First-principles data

hydroxylated monoclinic HfO2(-111), with 2.3 terminal OH, 2.3 bridging OH and 2.3 H2O per nm², surface Hf atom (bonded to 6 O, and to F of the adsorbate; 1.9 Å below the adsorbate-free surface's top heavy atom; one of 2 alike) beside reacted NF3 (split into FNO (with O from the slab, with no bond to the surface) and 2 × F (on Hf)), coverage 0.76 per nm² by r2SCAN+rVV10 (remark: other products may be lower) -> smallest bond length d(Hf–O) 2.00 angstrom, d_max(Hf–O) 2.36 angstrom, length of the Hf-F bond to the adsorbed species 1.98 angstrom